The reaction O-H* + AlCl3 → O-AlCl2* + HCl (first ligand exchange) on chlorinated α-Al$_{2}$O$_{3}$ (0001) surface with 5.1 terminal Cl and 5.1 bridging OH per nm² (1.37 nm² cell) was studied in HSE06-D3(BJ)//r²SCAN+rVV10 (remark: r2SCAN+rVV10 missed its lab check on barriers; a higher saddle may lie on the way), where its reaction barrier with respect to the adsorbed initial state equals 1.64 eV, its transition-state energy relative to the separated reactants equals 0.79 eV, its activation barrier for the reverse reaction, starting from the adsorbed products equals 1.31 eV and its overall energy barrier including desorption (largest rise from any state to a subsequent one) equals 1.64 eV. Within transition-state theory with Eckart tunneling on PBE0-D3(BJ)//ωB97X-D3(BJ), the protonolysis reaction SiF4(g) + (CH3)2NNH2(g) → SiF3NHN(CH3)2(g) + HF(g) (remark: the same calculation in ωB97M-V missed its lab check on rates) is found to have a log10 of the high-pressure-limit rate constant (cm³ molecule⁻¹ s⁻¹) at 100 °C of -27.8, a log10 of the high-pressure-limit rate constant (cm³ molecule⁻¹ s⁻¹) at 200 °C of -25.0, a log10 of the high-pressure-limit rate constant (cm³ molecule⁻¹ s⁻¹) at 300 °C of -23.1 and a log10 of the high-pressure-limit rate constant (cm³ molecule⁻¹ s⁻¹) at 400 °C of -21.8. A Si atom (in Cl4Si2; bonded to 2 Cl and Si, and to N of the surface; one of 2 alike) of reacted Si2Cl6 (split into Cl4Si2 (on Ga and N) and 2 × Cl (on Ga)) on bare GaN(10-10) (coverage 1.01 per nm²) was studied in HSE06 ΔSCF on r²SCAN+rVV10 geometries (remark: its lab check passed, but had no case like this; other products may be lower), where its Si 2p3/2 binding energy (referenced to the vacuum level of the adsorbate-free surface, calibrated to one measured line) equals 107.55 eV. Gallium at the nitrogen position ($\mathrm{Ga_{N}}$) in titanium nitride (TiN) [#225] (rich limits set by the pure elements or spontaneous vacancies, ignoring other compounds) was studied in PBEsol on r²SCAN geometries (remark: not checked against measurements), where its Ga impurity formation energy in the Ti-rich limit, referenced to bulk Ga equals 4.56 eV and its Ga impurity formation energy in the N-rich limit, referenced to bulk Ga equals 7.10 eV. Within r²SCAN+rVV10, perovskite SrZrO3 with 1 Ta for Zr and 1 N for O in 8 formula units (lowest arrangement found, stress-free, space group P1, pseudocubic axes a ≤ b ≤ c) (remark: not checked against measurements) is found to have a unit-cell dimension a of 4.076 Å, a b of 4.083 Å, a length of lattice vector c of 4.115 Å, a cell volume per formula unit of 68.49 Å^3, an average cation–anion–cation bond angle between linked octahedra of 156.9 deg and a largest deviation of α, β or γ from 90° of 0.3 deg. CH$_{3}$CH(CH$_{3}$)NH on η2-CuAl(001) with mixed Al/Cu termination (cell axes ordered b < c < a) was studied in rev-vdW-DF2, where its d$_{min}$(N–Al), adsorbate N to surface Al equals 2.05 Å, its adsorbate C–C bond length equals 1.53 Å and its intra-adsorbate C–N bond length equals 1.49 Å. Within r²SCAN+rVV10, a free-standing (101) film of 6 cation layers cut from anatase (I41/amd) TiO2 (2×1 cell, bare, doped with 1 N for O and 1 F for O per 39 Å² cell, dopants in the middle layers) (remark: not checked against measurements) is found to have an average number of cations coordinated to F of 3, a mean F bond distance of 2.080 Å, a mean F Bader charge of -0.78 e, an average number of cations coordinated to N of 3, a mean N bond distance of 1.870 Å and a mean N Bader charge of -1.32 e. Within ωB97M-V/SMD//B3LYP-D4, the aqueous oxidation of the Si-As bond of SiH2(OH)-AsH2 (a cluster model of arsenic-doped silicon) by H2O2 with NH3 (3 further explicit waters, etchant at 1 mol/L, its parts already together, multistep oxidation) (remark: this method missed its lab check) is found to have an electronic energy of the pre-reaction complex with respect to the separated reactants of -45.0 kJ/mol, a TS1 electronic energy relative to infinitely separated reactants (Si-O bond forming, H transferring) of -10.1 kJ/mol, an electronic energy of the adduct intermediate relative to the separated reactants of -37.4 kJ/mol, a TS2 electronic energy relative to separated reactants (As-O forms, Si-As breaks, O-O breaks, H transfer) of -8.3 kJ/mol and a relative electronic energy of the product complex (separated reactants set to zero) of -430.0 kJ/mol.